Calculated properties

tetragonal LiBa₂Cu₃Sb₄ (P-4m2) by r²SCAN => theoretical energy gap including spin-orbit interaction 0.00 eV
CaLaBiO (P4/nmm) by HSE06 => theoretical energy gap including spin-orbit interaction 0.00 eV